{"formula": "hafnium rhenium nitride HfRe2N6", "sg": "C2/c", "xc": "r²SCAN+rVV10", "net magnetization [μB per atom]": 0.00}
{"formula": "W3SbSe5", "sg": "Pm", "xc": "r²SCAN+rVV10", "remark": "the magnetic order is undecided", "net magnetization [μB per atom]": 0.02}
{"formula": "natisite-type Li2TiGeO5", "xc": "DFT (r2SCAN)", "net magnetization [μB per atom]": 0.00}
{"formula": "aluminum telluride AlTe", "sg": "C2/m", "xc": "HSE06+D3", "net magnetization [μB per atom]": 0.00}
{"formula": "MgBe4Se2S3", "sg": "Imm2", "xc": "r²SCAN+rVV10", "net magnetization [μB per atom]": 0.00}
{"formula": "intermetallic Ta6AlBi", "sg": "I4/mmm", "xc": "DFT (r2SCAN)", "net magnetization [μB per atom]": 0.00}
{"formula": "K2Li4SrGe24P24", "sg": "P4/m", "xc": "r²SCAN+rVV10", "net magnetization [μB per atom]": 0.00}
{"formula": "Mn4Sb2O9", "sg": "P3c1", "xc": "r²SCAN+U", "net magnetization [μB per atom]": 0.00}
{"formula": "antiperovskite Co3SnC", "xc": "DFT (r2SCAN)", "net magnetization [μB per atom]": 0.58}
{"formula": "niobium arsenide Nb6As7", "sg": "P-6m2", "xc": "DFT (r2SCAN)", "net magnetization [μB per atom]": 0.00}
{"formula": "KBa7V4O16TeI", "sg": "P1", "xc": "DFT (r2SCAN)", "net magnetization [μB per atom]": 0.00}
{"formula": "sodium indium hydride NaInH4", "sg": "Cmcm", "xc": "DFT (r2SCAN)", "net magnetization [μB per atom]": 0.00}